| Formula | System | Functional | Remark | Result |
|---|---|---|---|---|
| amorphous form of InGaZnO4 | O atom (bonded to 2 In and 2 Zn; 3.69 Å from the defect) at an O vacancy (charge +2; the missing O was bonded to 2 In, 1 Ga and 1 Zn; nearest metals Zn at 2.5 Å, In at 2.5 Å, Ga at 2.7 Å, In at 2.8 Å and Zn at 3.1 Å) | LAK on r2SCAN geometries | such values missed their lab check; a learned potential made the glass | C_Q(¹⁷O) -2.80 MHz |
| amorphous indium zinc oxide with an atomic In:Zn ratio of 1:3 | O atom (bonded to 1 In and 3 Zn; 3.83 Å from the defect) at interstitial H (charge -1; as a hydroxyl; nearest metals Zn at 2.2 Å, Zn at 2.4 Å, Zn at 2.4 Å, Zn at 2.4 Å and Zn at 2.4 Å) | LAK on r2SCAN geometries | such values missed their lab check; a learned potential made the glass; it may ionize in a larger cell; metals trap two of the electrons, and in HSE06 such forms are almost never as stable as charge +1 | C_Q(¹⁷O) -1.66 MHz |
| amorphous phase of In-Ga-Zn-O with 5:1:6 cation stoichiometry | O atom (bonded to 4 In; 3.44 Å from the defect) at an O vacancy holding one H (charge -1; as H on metal; the missing O was bonded to 3 In; nearest metals In at 1.9 Å, In at 2.2 Å, In at 2.4 Å, In at 2.5 Å and Ga at 3.6 Å) | LAK on r2SCAN geometries | such values missed their lab check; a learned potential made the glass; it may ionize in a larger cell; metals trap two of the electrons, and in HSE06 such forms are almost never as stable as charge +1; includes a lasting rearrangement of the glass | C_Q(¹⁷O) 2.13 MHz |
| amorphous phase of In-Ga-Zn-O with 2:1:2 cation stoichiometry | O atom (bonded to 3 In and 1 Ga; to 1 In, 1 Ga and 1 Zn without the defect; 2.55 Å from the defect) at interstitial H (charge -1; as H on metal; nearest metals Zn at 1.6 Å, Ga at 1.8 Å, In at 3.0 Å, Zn at 3.5 Å and In at 3.5 Å) | HSE06 on r2SCAN geometries | such values missed their lab check; a learned potential made the glass; usually not the lowest form at this charge; includes a lasting rearrangement of the glass | C_Q(¹⁷O) -3.03 MHz |
| amorphous phase of In-Ga-Zn-O with 3:1:2 cation stoichiometry | O atom (bonded to 1 In, 1 Ga and 1 Zn; 2.91 Å from the defect) at interstitial H (charge +1; as a hydroxyl; nearest metals Ga at 2.4 Å, In at 2.6 Å, In at 2.6 Å, Zn at 2.7 Å and In at 2.8 Å) | r2SCAN | such values missed their lab check; a learned potential made the glass | C_Q(¹⁷O) -3.12 MHz; asymmetry parameter η of the electric field gradient tensor 0.75 |
| amorphous In-Ga oxide (In:Ga = 2:1) | O atom (bonded to 2 In and 1 Ga; 2.67 Å from the defect) at interstitial H (charge -1; as H on metal; nearest metals In at 1.9 Å, In at 1.9 Å, Ga at 2.5 Å, Ga at 2.6 Å and In at 3.2 Å) | HSE06 on r2SCAN geometries | such values missed their lab check; a learned potential made the glass; usually not the lowest form at this charge; includes a lasting rearrangement of the glass | C_Q(¹⁷O) 4.73 MHz |
| amorphous form of In2O3 | O atom (bonded to 4 In; 3.55 Å from the defect) at interstitial H (charge -1; as a hydroxyl; nearest metals In at 2.6 Å, In at 2.6 Å, In at 2.8 Å, In at 2.9 Å and In at 3.0 Å) | LAK on r2SCAN geometries | such values missed their lab check; a learned potential made the glass; it may ionize in a larger cell; metals trap two of the electrons, and in HSE06 such forms are almost never as stable as charge +1; includes a lasting rearrangement of the glass | C_Q(¹⁷O) -3.03 MHz |
| amorphous indium gallium oxide with an atomic In:Ga ratio of 3:1 | O atom (bonded to 3 In and 1 Ga; 3.22 Å from the defect) at interstitial H (charge -1; as H on metal; nearest metals In at 1.8 Å, In at 2.0 Å, Ga at 2.8 Å, In at 3.0 Å and Ga at 3.1 Å) | LAK on r2SCAN geometries | such values missed their lab check; a learned potential made the glass; usually not the lowest form at this charge | C_Q(¹⁷O) 1.54 MHz |